{"compound": "ilmenite-type MnGeO3", "method": "r2SCAN+U", "shear modulus [GPa]": 70, "Young's modulus [GPa]": 186}
{"compound": "ordered Cs2Te1.5Se0.5S", "space_group": "P1, no. 1", "system": "(2-10) facet", "method": "r2SCAN+rVV10", "surface energy [J/m²]": 0.29}